WC predicts that a two-dimensional structure of ordered Sn₀.₅Ge₀.₅S₀.₅Se₀.₅ (uniaxial strain of +2% parallel to the shortest primitive vector) has an ionization potential of 4.79 eV.

MACE-MPA-0 (machine-learned potential) gives TiLaNSe₂ [I2₁2₁2₁, #24] a lowest optical phonon at the zone centre (negative if imaginary) of 44.76 cm⁻¹.

PBEsol predicts that TlGaTi2S6 [Pmm2] (-0.5% uniaxial strain along [100]) has an energy relative to the unstrained cell of 0.148 meV/atom and a uniaxial stress, positive in tension of -0.406 GPa.

r2SCAN predicts that AuCu3Sn4 [Pmma] has a longest distance from Au to its first shell of neighbours of 2.933 Å.

LAK predicts that ZrSi₃O₈ [Immm, #71] has a mean electron mass of 1.00 electron masses.

PBE gives GeSi2O6 [C222] (+1.6% uniaxial strain along [001], other dimensions held) a mean distance to the nearest neighbour of 1.643 Å, a shortest distance from O to its first shell of neighbours of 1.627 Å and a longest distance from O to its first shell of neighbours of 1.750 Å.

SevenNet-0+D3(BJ) (machine-learned potential) predicts that Hg4SeTe3 [P-43m] (-1.2% uniaxial strain along [111]) has an energy relative to the unstrained cell of -7.084 meV/atom and a uniaxial stress, positive in tension of -0.062 GPa.

LDA predicts that ordered PbZr₀.₅Hf₀.₅O₃ [P4mm, #99] has a calculated smallest direct gap of 2.340 eV.